Computed values

crystal  case  theory  remark  standard Gibbs energy change at 25 °C [kJ/mol]
aqueous conversion of [Ba(C5H7O2)(H2O)7]⁺ (distorted capped square antiprismatic, singlet, ligand bound by 2 carbonyl O) to [Ba(C5H7O2)(H2O)6]⁺ (dodecahedral, singlet, ligand bound by 2 carbonyl O)  balanced by liquid water; ligand, in any protonation state: acetylacetonate  r²SCAN-D4/SMD//B3LYP-D4 with no outer waters  not checked against measurements  -4.2
the aqueous conversion of [MoO2(C4H4O5)(OH)(H2O)]⁻ (distorted octahedral, singlet, ligand bound by 1 alcohol O and 1 carboxyl O, protonated at carboxyl O) to [MoO2(C4H4O5)(OH)]⁻ (trigonal bipyramidal, singlet, ligand bound by 1 alcohol O and 1 carboxyl O, protonated at carboxyl O)  balanced by liquid water; ligand, in any protonation state: L-malate  r²SCAN-D4/SMD//B3LYP-D4 with no outer waters  not checked against measurements  0.9
aqueous conversion of [Ba(C4H5O6)(H2O)8]⁺ (tricapped trigonal prismatic, singlet, ligand bound by 1 carboxyl O, protonated at alcohol O ×2 and carboxyl O) to [Ba(C4H5O6)(H2O)7]⁺ (dodecahedral, singlet, ligand bound by 1 carboxyl O, protonated at alcohol O ×2 and carboxyl O)  balanced by liquid water; ligand, in any protonation state: L-tartrate  PBE0-D3(BJ)/SMD//B3LYP-D4 with no outer waters  not checked against measurements  -2.6
aqueous conversion of [Mg(C5H7O2)(OH)(H2O)3] (octahedral, singlet, ligand bound by 2 carbonyl O) to [Mg(C5H7O2)(OH)(H2O)2] (trigonal bipyramidal, singlet, ligand bound by 2 carbonyl O)  balanced by liquid water; ligand, in any protonation state: acetylacetonate  PBE0-D3(BJ)/SMD//B3LYP-D4 with no outer waters  not checked against measurements  -1.6
aqueous conversion of [CeF3(OH)(H2O)2]⁻ (roughly octahedral, doublet) to [CeF3(OH)(H2O)]⁻ (trigonal bipyramidal, doublet)  balanced by liquid water  PBE0-D3(BJ)/SMD//B3LYP-D4 with no outer waters  not checked against measurements  -5.6
aqueous conversion of [Cr(C3H2O4)(OH)(H2O)3] (octahedral, quartet, ligand bound by 2 carboxyl O) to [Cr(C3H2O4)(OH)(H2O)4] (octahedral, quartet, ligand bound by 1 carboxyl O)  balanced by liquid water; ligand, in any protonation state: malonate  ωB97M-V/SMD//B3LYP-D4 with no outer waters  not checked against measurements  37.3
aqueous conversion of [Ce(C10H12N2O8)(H2O)2] (distorted dodecahedral, singlet, ligand bound by 2 amine N and 4 carboxyl O) to [Ce(C10H12N2O8)(H2O)3] (tricapped trigonal prismatic, singlet, ligand bound by 2 amine N and 4 carboxyl O)  balanced by liquid water; ligand, in any protonation state: ethylenediaminetetraacetate  ωB97M-V/SMD//B3LYP-D4 with no outer waters  not checked against measurements  34.0
aqueous conversion of [WO2(C2H4O2)(OH)(H2O)]⁻ (distorted octahedral, singlet, ligand bound by 2 alcohol O) to [WO2(C2H4O2)(OH)]⁻ (trigonal bipyramidal, singlet, ligand bound by 2 alcohol O)  balanced by liquid water; ligand, in any protonation state: ethylene glycol  LC-ωPBE-D3(BJ)/SMD//B3LYP-D4 with no outer waters  not checked against measurements  -13.8